First-principles data

At the HSEsol level, Bi4U3 (I-43d) shows a mean density of states in a window of roughly ±0.4 eV centred on EF of 0.646 states/eV per atom, a spin polarization near EF of 27.25 % and a maximum atom-resolved spin moment of 2.537 μB. In the lab, it shows an ordered moment of 1.96 μB (Th3P4 type, for U, U1-4 sites, net moment along [001]).